- InB2P3 (Imm2): MACE-MPA-0 (machine-learned potential) bulk modulus 101 GPa
- Al2SeS (P21/m): PBE+D3(BJ) bulk modulus 22 GPa
- LiAlCl2Br2 (Cm): PET-OMAD-S+D3(BJ) (machine-learned potential) bulk modulus 23 GPa
- sodium selenide (P63/mmc), P = 0.5 GPa: GGA-PBE bulk modulus 27 GPa
- LaCu2Si (R-3m): PET-OMat-S (machine-learned potential) bulk modulus 85 GPa
- simple cubic selenium, P = 4.5 GPa: GGA-PBEsol bulk modulus 102 GPa [observed: Se (P3121) at ambient pressure: bulk modulus 7.9 GPa (298 K, isothermal, crystalline)]
- PbSiC2 (R3m): GGA-PBE bulk modulus 133 GPa
- Hg4S3Se (P3m1): MACE-MPA-0 (machine-learned potential) bulk modulus 45 GPa
- beta-cobalt: GGA-PBEsol bulk modulus 248 GPa [observed: bulk modulus 187 GPa (fcc)]
- HfTaNbVO8 (Cmm2): PET-OMat-S (machine-learned potential) bulk modulus 196 GPa
- tungsten trisulfide (P6/mmm): GGA-PBEsol bulk modulus 78 GPa
- V2NiGaN (P4/mmm): PET-OMat-S (machine-learned potential) bulk modulus 189 GPa
- MnBiS2Cl (C2/m): SevenNet-0 (machine-learned potential) bulk modulus 35 GPa
- wurtzite AlN (P63mc): MACE-MPA-0 (machine-learned potential) bulk modulus 176 GPa [observed: bulk modulus 202 GPa (wurtzite)]
- B2AlAsSb2 (P3m1): GGA-PBEsol bulk modulus 89 GPa
- diamond cubic Si (Fd-3m): LDA bulk modulus 94 GPa [observed: bulk modulus 99 GPa (diamond)]
- BaPbNb2O6 (P4/mmm): GGA-PBE bulk modulus 173 GPa
- InGaAl3P5 (Imm2): PET-MAD-S 1.6 (machine-learned potential) bulk modulus 77 GPa
- 1T-zirconium diselenide: LDA bulk modulus 40 GPa
- PbGeSi2N4O2 (P1): MACE-MPA-0 (machine-learned potential) bulk modulus 80 GPa
- TaTi3Ge4Si4 (C2): PET-OMat-S (machine-learned potential) bulk modulus 135 GPa
- Ti4CN3 (C2/m): GFN1-xTB (tight binding) bulk modulus 241 GPa
- hafnium oxide (P42/nmc): SevenNet-l3i5+D3(BJ) (machine-learned potential) bulk modulus 184 GPa [observed: HfO2 (PbCl2 type, Pnma): bulk modulus 340 GPa]
- PbZrO2Se (P4/mmm), on the lattice of BaZrO2Se: GGA-PBEsol bulk modulus 93 GPa